Computed values

crystal	symmetry	system	theory	remark	result
TiN	I4/mmm	-	DFT (PBEsol)	-	electronic density of states near the Fermi level (within about 0.4 eV) 0.405 states/eV per atom
Mo2SnSi	R3m	-	PET-OMat-S (machine-learned potential)	without LO-TO splitting	top zone-centre optical mode 366 cm-1
WFeIr₂	P4/mmm	-	DFT (PBEsol)	-	Debye temperature from elastic wave velocities 472.1 K
LaCrCl₂F₄	I4/mmm	-	r2SCAN+rVV10	-	mean atomic volume 22.7 Å3/atom
Hf₂Ti₂NbN₅	R3̄m	-1.2% biaxial strain in the (0001) plane	r2SCAN meta-GGA	-	mean atomic volume 10.5 Å3/atom
Sn₃SeTe₂	P3̄m1	-0.5% uniaxial strain along [0001]	AM05	-	lowest optical-branch frequency at the BZ center (negative for an imaginary mode) 21.03 cm-1
KNa₂P	R3m	-	HSE06 hybrid DFT	-	theoretical density 1.590 g/cc; average nearest-neighbor distance ⟨d_NN⟩ 2.972 angstrom; unit cell dimension a 4.934 angstrom; c 17.24 angstrom; mean distance between the potassium site and the 11 closest atoms 3.644 angstrom
FePt2Ga	I4/mmm	+2% uniaxial strain along [001]	PBEsol+SOC	-	net spin moment 0.82 μ_B/atom
C₄H₁₂Si	Pnma	at 2 GPa	non-SCC DFTB+LJ (tight binding)	-	calculated E_gap 13.26 eV
Ge₃SeTe₂	P3m1	-	GW (G0W0@HSE06)	-	calculated E_g^dir 0.840 eV
TiNb2Ge2	P4/mbm	-	DFT-LDA	-	electronic density of states near the Fermi level (within about 0.2 eV) 0.363 states/eV per atom
NbS3	Cmcm	-	SG4	doubtful: it includes the strain energy of another functional's geometry	ΔH_f -0.84 eV/atom